Q: What does PBE0 give for the (Al_La + N_O) complex in hexagonal lanthanum(III) oxide (P-3m1)?
A: The binding energy of the complex for (Al_La-N_O)^- formed from Al_La^0 + N_O^- (positive if bound) is 0.19 eV.